Simulation summary

C7H7IN2O3 in P-1 | r²SCAN+rVV10 | enthalpy of formation: -0.2 eV/atom